Cu (space group Fm-3m), in tension along [210], other stresses relaxed; r2SCAN meta-GGA; d(Cu–Cu) (most elongated Cu–Cu bond, tensile strain ε = 8.8%) 2.741 Å; d(Cu–Cu) (most elongated Cu–Cu bond, tensile strain ε = 10%) 2.779 Å